Computed values

| Crystal | System | Theory | Remark | E_f(Ru_Ti) with respect to solid Ru and Ti [eV] | E_seg (vs. equivalent site 4.5 Å deep, negative when this site is preferred) [eV] |
|---|---|---|---|---|---|
| substitutional Ru on the Ti site 4.2 Å below the Si-terminated C49-TiSi2(021) surface | axes a < c < b | r2SCAN+rVV10 on rescaled rev-vdW-DF2 geometries | the same calculation in rev-vdW-DF2 missed its lab check on pure metals; the real surface would probably be partly covered by its own adatoms | 1.81 | -0.06 |